Simulation summary

| Formula | Space group | Case | Method | Remark | Result |
|---|---|---|---|---|---|
| 3C-SiC | F-43m | Ag on Si's site, neutral, 3 unpaired electrons, 1e20 defects/cm³ | HSE06 (partly with r2SCAN force constants) + T-matrix and Boltzmann transport | the same calculation in r2SCAN missed its lab check; leaves out scattering by the defect's spin or reorientation; from a small supercell, whose images affect the defect strongly | mean inverse phonon lifetime at 2 THz from the defect mass difference alone 0.67 ns⁻¹; mean inverse phonon lifetime at 3 THz from the defect mass difference alone 5.0 ns⁻¹; mean inverse phonon lifetime at 4 THz from the defect mass difference alone 32 ns⁻¹; mean inverse phonon lifetime at 6 THz from the defect mass difference alone 350 ns⁻¹; mean inverse phonon lifetime at 8 THz from the defect mass difference alone 88 ns⁻¹; mean inverse phonon lifetime at 12 THz from the defect mass difference alone 58 ns⁻¹ |
| Cd3In | Pm-3m | - | HSE06 | not checked against measurements; the lattice has imaginary phonons at 295 K in one or more functionals | spin-summed Fermi surface area 36.2 Å⁻²; mean Fermi velocity v_F 17.1 ×10⁵ m/s; DOS at E_F 0.304 states/(eV atom) |
| aqueous [Ni(C4H5O6)(H2O)4]⁺ | - | octahedral, triplet, ligand bound by 1 alcohol OH and 1 carboxyl O, protonated at alcohol O, carboxyl O and coordinated alcohol O; ligand, in any protonation state: L-tartrate | B3LYP-D4/C-PCM with no outer waters | - | internuclear distance between the most positively charged H and the O bonded to it 0.972 Å; zero-point energy 532.7 kJ mol⁻¹; CN(Ni) 6 |
| amorphous SiO2 surface bearing 4.1 Si-CH3 groups per square nanometer | - | etch step (*O)3Si(CH3) + HF(g) + HF(g) → (*O)2SiF(CH3) + *OH + HF(g) (HF breaking the Si-O back bond, with a second HF as the proton's relay), reacting Si initially has nearest neighbors O at 1.61, 1.64 and 1.66 Å and C at 1.84 Å and loses its bond to the one at 1.66 Å, 1.45 nm² cell | HSE06-D3(BJ)//r2SCAN+rVV10 | r2SCAN+rVV10 missed its lab check on barriers; may include the release of crowding strain; one patch of a glass that a learned potential made; one site of one small amorphous model | reaction barrier measured from the adsorbed initial state 1.16 eV; transition-state energy relative to the separated reactants 0.29 eV; reverse activation energy relative to the adsorbed products 2.20 eV |
| reaction W(N(CH3)2)* + H* → W* + HN(CH3)2* on Si-terminated tetragonal WSi2(112) | - | - | harmonic transition-state theory on optB88-vdW//rev-vdW-DF2 | the same calculation in rev-vdW-DF2 missed its lab check on barriers; only an estimate, as no saddle converged | base-10 logarithm of the per-site forward rate constant in s⁻¹ at 200 °C and unit coverages -8.5; base-10 logarithm of the per-site forward rate constant in s⁻¹ at 300 °C and unit coverages -4.8; base-10 logarithm of the per-site forward rate constant in s⁻¹ at 400 °C and unit coverages -2.2; log10(k_rev/s⁻¹) at 300 °C, per site at unit coverages 7.4 |
| a free-standing (101) film of 8 cation layers cut from non-polar orthorhombic (Pbcn) Hf0.5Zr0.5O2 | - | indexed on a 4.9 × 5.7 × 5.2 Å cell, Hf and Zr in alternate planes, bare | r2SCAN+rVV10 | not checked against measurements; it may have no barrier to the lower form; only metastable | size of the in-plane polar shift between the cation and anion sublattices in the middle of the film 0.068 Å; size of the out-of-plane polar shift between the cation and anion sublattices in the middle of the film 0.009 Å |
| CuAu-type InGaAs2 | - | Si_Ga defect, In and Ga in alternate (001) planes (the real alloy is mostly random), charge +1, atom: Ga with 4 As at 2.47 to 2.53 Å, 4.1 Å from the defect | r2SCAN | - | ground-state q_Bader(Ga) 0.68 e; change in Ga Bader charge relative to the perfect crystal 0.00 e |
| titanium disilicide | Fddd | substitutional Cr on the Ti site at a stacking fault on the (001) plane, shift vector 1/4[110], axes chosen so that b is shortest, a intermediate and c longest | r2SCAN | - | Bader charge on Cr at the site closest to the fault plane 0.51 e; shortest interatomic distance from Cr at the site adjacent to the fault plane (closest site) 2.488 Å; net atomic charge of Cr from Bader analysis, far from the fault 0.51 e; nearest-neighbor distance of Cr far from the fault 2.487 Å; relaxation volume far from the fault -7.5 Å^3 |
| a-InGaZnO4 cooled at a rate of 3 × 10¹² K/s | - | O atom (neighbours Ga at 1.86 Å (which has 4 O), Ga at 1.88 Å (4 O), Ga at 1.88 Å (4 O)), defect-free quenched configuration #3, spectral broadening 1 eV, measured ZnO peak used as the energy calibration standard | r2SCAN with a full core hole | such values missed their lab check; a learned potential made the glass | oxygen K-edge XAS onset (0.25 Mb cross-section threshold) 533.50 eV; O K-edge absorption centroid position in the 528–548 eV window 538.75 eV; E_peak (O K-edge XAS, peak 1 of 2) 535.5 eV; absorption peak position E_peak at the O K edge (peak 2 of 2) 537.6 eV |
| gas-phase ion-pair formation e⁻ + InH(OMe) → InH⁺ + OCH3⁻ + e⁻ | - | - | CCSD(T)//ωB97X-D3(BJ) | not checked against measurements | reaction threshold energy from thermochemistry at 0 K 8.32 eV |
| monoclinic HfO2 | P21/c | C on Hf's site, with the pure elements as reservoirs | r2SCAN with HSE06 band edges | not checked against measurements | midgap formation energy 9.52 eV; favored charge state for the Fermi level at the gap center 0.00 e |
| pair of neutral S and Lu atoms in vacuum | - | energies in the center-of-mass system, collision at zero impact parameter, lowest state found | scalar-relativistic ωB97M-V | not checked against measurements | classical turning point at 1000 eV 0.574 Å; classical turning point at 3000 eV 0.4048 Å |
| (111) surface of silicon with one H atop every top-layer Si atom | - | etch step (*Si)SiF3 + HF(g) + HF(g) → *SiH + HF(g) + SiF4(g) (HF breaking the last Si-Si back bond, with a second HF as the proton's relay; once the site has reacted with 2 HF), surface area of 1.15 nm² per cell | r2SCAN+rVV10 | this method missed its lab check on barriers | reaction barrier with respect to the adsorbed reactant 1.65 eV; transition-state energy relative to the separated reactants 0.98 eV; energy barrier of the back reaction from an intermediate 3.27 eV |
| AlN(10-10), with one NH2 on each top Al and one H on each top N | - | band of the scissor of CH2 bonded to C and N (mixed with the antisymmetric deformation of CH3 bonded to C; antisymmetric deformation of CH3 bonded to N; 3 modes per cell) at the reacting site after the step N-H* + Hf(NEtMe)4 → N-Hf(NEtMe)3* + HNEtMe, 0.9 nm² cell | PBEsol | not checked against measurements; the product may have lower forms; rough, from few k-points | IR band intensity per simulation cell (sum over both field directions parallel to the surface) 14 km/mol |
| clean (111) surface of copper | - | surface Cu atom (bonded to 9 Cu, and to O of the adsorbate; 0.1 Å above the adsorbate-free surface's top heavy atom) beside intact adsorbed BuOH, coverage = 1.14/nm2 | r2SCAN+rVV10 | - | shortest Cu–Cu bond length 2.53 Å; maximum bond distance r_max(Cu–Cu) 2.56 Å; interatomic distance of the Cu-O bond (substrate to adsorbate) 2.17 Å |
| tetragonal (P42/nmc) HfO2 with Gd on 3.12% of the cation sites and Nb on 3.12% of the cation sites | - | stress-free, one quasi-random Hf30GdNbO64 cell | PBEsol | not checked against measurements | shortest edge length of the pseudo-cubic unit cell 5.052 Å; b_pc (a_pc ≤ b_pc ≤ c_pc) 5.058 Å; longest edge of the pseudocubic cell 5.178 Å |